First-principles data

[r2SCAN+rVV10] Na2ZnSi2P4 (P-4m2): ΔE_f = -0.34 eV/atom
[r2SCAN+U] Tl2Ti2O7 (Fd-3m): ΔE_f = -2.13 eV/atom
[r²SCAN] SrBe4O5 (Cmm2): ΔE_f = -2.91 eV/atom
[r2SCAN+rVV10] Cs2Hf15Al3Bi6 (P-3m1): ΔE_f = -0.30 eV/atom
[HSE06] Be4SiN4 (Pnnm): ΔE_f = -1.18 eV/atom
[r²SCAN] Zr3Ge2C2 (P-3m1): ΔE_f = -0.75 eV/atom
[r2SCAN+rVV10] ordered Sr0.5Ca0.5S (R-3m): ΔE_f = -2.48 eV/atom
[r2SCAN+rVV10] CsKAgNbS4 (I-4): ΔE_f = -1.15 eV/atom
[PBEsol] HfN (P63/mmc): ΔE_f = -1.76 eV/atom [experimental value: HfN (Fm-3m): formation enthalpy = -369.3 kJ/mol (298 K)]
[r2SCAN+rVV10] Sr2PaN3 (Fddd): ΔE_f = -1.56 eV/atom
[r²SCAN] Ti5NbC6 (C2/m): ΔE_f = -0.95 eV/atom
[r²SCAN] NiTh2S4 (P2_1): ΔE_f = -1.89 eV/atom
[r2SCAN+rVV10] CsSc3Zr4N8 (P3m1): ΔE_f = -1.92 eV/atom
[r²SCAN] CaSn3F12 (P-1): ΔE_f = -2.96 eV/atom
[r²SCAN] Na3Ge3TaSi2O14 (P1): ΔE_f = -2.38 eV/atom
[HSE06+D3] CsAgTe (P4/nmm): ΔE_f = -0.74 eV/atom